Simulation summary

Crystal  Space group  Functional  Result
NdCrGe3  P63/mmc, hexagonal  r²SCAN  resistivity–mean free path product along the worst axis 110 ×10⁻¹⁶ Ω m²
Rb2VOF4  Pna21, orthorhombic  r2SCAN+U  computed direct gap Eg^dir 2.38 eV